Computed values

We ran HSE06 on LiCeCu2P2 (P-3m1) and found that its theoretical band gap is 0.0 eV. We ran HSE06 on orthorhombic Sn2HfSiO8 (#71) and found that its mean atomic volume is 11 Å^3/atom. When the (0001) hexagonal In3Au2 surface (#194) (19.9 Å thick layer) is calculated with WC (remark: doubtful), the density of states N(E) averaged over approximately E_F ± 0.2 eV is 0.447 states/eV per atom. We ran N12 on a neutral missing Zn atom (12-fold site) in triclinic Zn9Cu3Mg (#2) (periodic cell with 26 atoms) and found that its density of states N(E) averaged over approximately E_F ± 0.4 eV is 0.242 states/eV per atom. We ran PBEsol on neutral antisite Ge on the Mg sublattice (14-fold site) in tetragonal SnRh4Mg2Ge (#123) (periodic cell with 32 atoms) and found that its density of states N(E) averaged over approximately E_F ± 0.4 eV is 0.448 states/eV per atom. When O on the N site (next to 4 Sc and 2 Y) in monoclinic InSc3Y2N6 (#10) (sublattice concentration 1/12) is calculated with r2SCAN, the cell parameter a is 5.716 Å, the lattice constant b is 3.310 Å, the c lattice constant is 8.036 Å, the average distance from the impurity site to the 6 nearest atoms is 2.380 Å and the change in average atomic volume is -0.355 %. We ran LDA on O substituting for N (3-fold site) in a sheet of W2N3 (1 in 21) and found that its density of states N(E) averaged over approximately E_F ± 0.4 eV is 0.362 states/eV per atom. We ran BEEF-vdW on W on the Mn site in Heusler GaMnCo2 (sublattice concentration 1/8) and found that its density of states N(E) averaged over approximately E_F ± 0.4 eV is 0.619 states/eV per atom, its spin polarisation of the electronic states near the Fermi level is 48.90 %, its net magnetic moment of the simulation cell (spin only) is 31.59 Bohr magnetons and its maximum site-projected spin moment is 2.933 Bohr magnetons.